According to r²SCAN + SOC, Y2H4Se (R-3m, rhombohedral) has a valence-band spin splitting of 0.00 meV, a valence-band spin-splitting coefficient α of 0.00 eV Å, a CB spin splitting of 0.00 meV and a SOC-induced spin-splitting parameter α (conduction band) of 0.00 eV Å. At the r²SCAN + SOC level, Sr2YNbO6 (P21/c) shows a valence-band spin splitting of 0.00 meV, a valence-band spin-splitting coefficient α of 0.00 eV Å, a CB spin splitting of 0.00 meV and a SOC-induced spin-splitting parameter α (conduction band) of 0.00 eV Å.